Sr2InBiAs (space group P21/m) was studied in r2SCAN+rVV10, where its 450 nm reflectance equals 35 %, its 550 nm reflectance equals 39 %, its 633 nm reflectance equals 47 % and its 650 nm reflectance equals 48 %.

Within DFT (r2SCAN), cubic CoIrCuSi (space group F-43m, cubic) is found to have an unscreened Drude plasma frequency ħω_p of 4.94 eV, a lowest-energy plasmon of 20.55 eV, a plasmonic figure of merit −ε′/ε″ at 633 nm of 0.38, a total solar absorptance of an opaque surface of 38 %, a VLT (10 nm film) of 30 % and an avg. Im ε_inter for λ from 800 to 2500 nm of 44.

Within DFT (r2SCAN), orthorhombic CaPd5Si2 (space group Immm, orthorhombic) is found to have an elastic stiffness C11 of 164 GPa, an elastic stiffness C12 of 96.5 GPa, an elastic stiffness C13 of 97.6 GPa, an elastic stiffness C22 of 238 GPa, an elastic stiffness C23 of 107 GPa and an elastic stiffness C33 of 163 GPa.

Zr2FeCo (space group Fm-3m) was studied in DFT (r2SCAN), where its elastic stiffness C11 equals 246 GPa, its elastic stiffness C12 equals 75.4 GPa and its elastic stiffness C44 equals 54.1 GPa.

hexagonal Sr2Pd6Sb3 (space group P-62m, hexagonal) was studied in DFT (r2SCAN), where its elastic stiffness C11 equals 122 GPa, its elastic stiffness C12 equals 77.6 GPa, its elastic stiffness C13 equals 53.7 GPa, its elastic stiffness C33 equals 132 GPa and its elastic stiffness C44 equals 25.5 GPa.

monoclinic Ca2MgAu2In3 (space group Cm, monoclinic) was studied in DFT (r2SCAN), where its Ca 3d PDOS at E_F (states/eV/Ca atom) equals 0.32, its Au 5d PDOS at E_F (states/eV/Au atom) equals 0.047, its In 5s PDOS at E_F (states/eV/In atom) equals 0.046 and its In 5p PDOS at E_F (states/eV/In atom) equals 0.40.

Within DFT (r2SCAN), triclinic Ag2Zn2F7 (space group P-1, triclinic) is found to have an electron effective mass for density of states calculations of 6.6 mₑ, an effective DOS N_c (T = 300 K) of 4.3e+20 cm^-3, an energy separation to the next conduction band of the same spin of 2.65 eV, an energy of the opposite-spin conduction band minimum above the CBM of 2.24 eV, an effective mass of a hole (m*_h) of 4.5 mₑ and a hole DOS effective mass of 4.5 mₑ.

triclinic C20H15NO3 (space group P-1, triclinic) was studied in r2SCAN+rVV10, where its hole mass 20° off [1−10] equals 4.9 mₑ and its hole mass 4° off [110] equals 7.2 mₑ.